First-principles data

Mn2AuSe4 [C2/m] was studied in DFT (r2SCAN), where its net spin moment equals 1.00 μB per atom.

Within DFT (r2SCAN), FeCoNiGa [F-43m] is found to have a net spin moment of 1.35 μB per atom.